Calculated properties

isolated Ga atom on a suspended pristine 1H-MoS₂ monolayer, at the relaxed adatom position by r2SCAN+rVV10 (remark: the spin state depends on the k-mesh) → local magnetic moment on the Ga atom from Hirshfeld partitioning 0.00 μB, total magnetization 1 μB
single Ga atom on suspended single-layer 1T-ZrS₂ with one V_S in the top face, relaxed adsorption geometry, approach from above by r2SCAN+rVV10 (remark: the spin state depends on the k-mesh) → local magnetic moment on the Ga atom from Hirshfeld partitioning 0.07 μB, total magnetization 1 μB
one Ga atom on free-standing pristine monolayer 1T-HfSe2, at the transition state for passing through by r2SCAN+rVV10 (remark: the spin state depends on the k-mesh) → local magnetic moment on the Ga atom from Hirshfeld partitioning 0.00 μB, total magnetization 1 μB
isolated Ga atom on a suspended pristine 1H-MoSe₂ monolayer, at the relaxed adatom position by r2SCAN+rVV10 (remark: the spin state depends on the k-mesh) → local magnetic moment on the Ga atom from Hirshfeld partitioning 0.01 μB, total magnetization 1 μB
one Ga atom on free-standing graphene with a 21.8° tilt boundary of pentagons and heptagons, where it lands by r2SCAN+rVV10 (remark: the spin state depends on the k-mesh) → local magnetic moment on the Ga atom from Hirshfeld partitioning 0.01 μB, total magnetization 0.49 μB
Ga adatom on free-standing 1H-WSe₂ monolayer with a WSe_6 vacancy, one W removed with all six nearest Se, at the relaxed adatom position by r2SCAN+rVV10 (remark: the spin state depends on the k-mesh) → local magnetic moment on the Ga atom from Hirshfeld partitioning 0.00 μB, total magnetization 3 μB